First-principles data

r2SCAN+rVV10 predicts that orthorhombic PdCu3Ag5 intermetallic (Imm2) (remark: doubtful: it includes the strain energy of another functional's geometry) has an energy of mixing ΔE_mix (reference states: PdCu8 and PdAg8, both in space group I4/mmm) of 85.05 meV per atom.